Calculations on SnS, doped with 10^19.5 cm⁻³ Na, grown at 300 °C with anion share 1 with our DFT code (r2SCAN) (remark: an upper limit) yield a log10 of the compensating charge density in e/cm³ of 12. Calculations on SnSe (dopant: Na, doping density: 10^18.63/cm³, growth: 300 °C at anion share 1) with our DFT code (r2SCAN) (remark: an upper limit) yield a log10 of the compensating charge density in e/cm³ of 12. Calculations on B-doped diamond (C) with N_B = 10^20.4 cm⁻³ and T_growth = 1700 °C with VASP (PBEsol) (remark: an upper limit) yield a log10 of the compensating charge density in e/cm³ of 12. Calculations on SnO, doped with 10^19.15 cm⁻³ Li, grown at 680 °C with anion share 1 with VASP (PBEsol) (remark: an upper limit) yield a log10 of the compensating charge density in e/cm³ of 12.